Calculated properties

B2 CoGa (Pm-3m) was studied in vdW-DF2, where its average DOS within approximately ±0.4 eV of the Fermi level equals 0.633 states/eV per atom.
Ba2NiSbO6 (Fm-3m) was studied in r²SCAN, where its average DOS within approximately ±0.4 eV of the Fermi level equals 0.183 states/eV per atom, its Voigt–Reuss–Hill shear modulus equals 92.61 GPa, its Young's modulus E in the Hill approximation equals 231.2 GPa, its single-crystal elastic constant C11 equals 248.2 GPa, its single-crystal elastic constant C12 equals 105.2 GPa and its single-crystal elastic constant C44 equals 110.1 GPa.
Within LDA, a phosphorus substitutional on tellurium (site 1 of 4) in WTiMo2Te8 (P-6m2) (on 1 of 24 sublattice sites) is found to have an average DOS within approximately ±0.4 eV of the Fermi level of 0.344 states/eV per atom.
Within GGA-PBEsol, P substituting for C in V4AgGaC2 (P-6m2) (1 in 8) is found to have an average DOS within approximately ±0.4 eV of the Fermi level of 0.646 states/eV per atom.
A neutral indium vacancy (V$_\text{In}$) (site 2 of 4) in In$_2$Al$_2$N$_3$Sb (Pm) (32-site supercell) was studied in r2SCAN+SOC (remark: doubtful), where its average DOS within approximately ±0.4 eV of the Fermi level equals 0.125 states/eV per atom.
Within rev-vdW-DF2, the La-Cu-Al compound LaCu$_4$Al$_8$ (C2/m) is found to have an average DOS within approximately ±0.4 eV of the Fermi level of 0.287 states/eV per atom.
the Au-In-Sn compound AuInSn (Cm) was studied in r2SCAN+rVV10, where its average DOS within approximately ±0.4 eV of the Fermi level equals 0.347 states/eV per atom.
A neutral O interstitial in SrNi4SbAs2 (P4/mmm) (32-atom cell) was studied in HSEsol, where its average DOS within approximately ±0.4 eV of the Fermi level equals 0.469 states/eV per atom.
A neutral gold vacancy (V$_\text{Au}$) (site 4 of 7) in Pd-Au-In compound PdAu$_{14}$In (Amm2) (32-site supercell) was studied in AM05, where its average DOS within approximately ±0.4 eV of the Fermi level equals 0.285 states/eV per atom.
A neutral Xe interstitial in MnCr2GeSe6 (R3) (30-atom cell) was studied in optB88-vdW, where its average DOS within approximately ±0.4 eV of the Fermi level equals 0.475 states/eV per atom, its spin polarization ratio near the Fermi energy equals 19.15 %, its total magnetic moment per cell equals 28.25 Bohr magnetons and its highest spin moment of any atom equals 3.888 Bohr magnetons.
A bismuth dopant on a cobalt site (Bi$_\text{Co}$) in RbCoCl$_3$ (rubidium cobalt trichloride) (P6$_3$/mmc) (1 in every 6 substituted) was studied in GGA-PBEsol, where its average DOS within approximately ±0.4 eV of the Fermi level equals 0.523 states/eV per atom, its spin polarization ratio near the Fermi energy equals -90.01 %, its total magnetic moment per cell equals 14 Bohr magnetons and its highest spin moment of any atom equals 2.421 Bohr magnetons.
Nb substituting for Hf in HfRhCuAl (F-43m) (1 in 8) was studied in GGA-PBEsol, where its average DOS within approximately ±0.4 eV of the Fermi level equals 0.573 states/eV per atom.